{"compound": "monoclinic ordered MoS1.5Te0.5", "space_group": "C2/m", "system": "two-dimensional (2D) nanosheet, 3-layer-thick film", "method": "r²SCAN+D3(BJ)-ATM", "remark": "doubtful", "electron effective mass [m₀]": 0.66}
{"compound": "Y3PdNiCuAl3", "space_group": "P3", "system": "neutral Ni interstitial, 27-atom cell", "method": "HSE", "D(E) averaged from about 0.4 eV below to about 0.4 eV above E_F [states/eV per atom]": 0.496}
{"compound": "cobalt(III) selenide", "system": "(0001) thin film, ~10 Å thick, outermost Co replaced by Fe", "method": "OFR2", "remark": "doubtful: a label or description may not fit the structure that was computed", "largest atomic spin magnetic moment [μ_B]": 1.237}
{"compound": "triclinic Zn2Lu2AlGaSe2Te6", "space_group": "P1", "method": "HSE", "average distance from Ga to its 4 nearest neighbors [angstrom]": 2.591}
{"compound": "MgZrPd2", "space_group": "Fm-3m", "method": "rVV10", "remark": "doubtful: it includes the strain energy of another functional's geometry", "formation energy from the elements [eV/atom]": -0.7}
{"compound": "hexagonal Mg3Pt3In2", "space_group": "P63/mcm", "method": "LAK", "D(E) averaged from about 0.4 eV below to about 0.4 eV above E_F [states/eV per atom]": 0.330}
{"compound": "Pt3Al", "space_group": "I4/mcm", "system": "Li substituting for Al, 12.5% Li", "method": "r²SCAN", "length of lattice vector a [angstrom]": 5.492, "unit cell dimension c [angstrom]": 7.777, "avg. dopant–NN distance (12 neighbors) [angstrom]": 2.758, "relative variation of the volume per atom [%]": -0.629}
{"compound": "cubic CuZnAs", "space_group": "F-43m", "system": "Cd on the Zn site, 1/8 substitution", "method": "MS-B86bl", "remark": "doubtful: it includes the strain energy of another functional's geometry", "ΔE_sub [eV]": 0.4}
{"compound": "tetragonal K6ZnCdH10", "space_group": "I-42m", "method": "GGA-PBEsol", "static dielectric constant": 9}
{"compound": "NiSi", "space_group": "Pmmn", "system": "Pd substituting for Ni, 1 in 16", "method": "r²SCAN+rVV10", "D(E) averaged from about 0.4 eV below to about 0.4 eV above E_F [states/eV per atom]": 0.264}
{"compound": "hexagonal Hf5CuSb3", "space_group": "P63/mcm", "method": "r²SCAN", "length of lattice vector a [angstrom]": 8.533, "unit cell dimension c [angstrom]": 5.723, "experiment": "a = 8.476, c = 5.724 Å (Hf5Sn3Cu type)"}
{"compound": "trigonal Na2Ta2SeS3", "space_group": "P3m1", "method": "GGA-PBEsol", "volume per atom [Å³ per atom]": 18}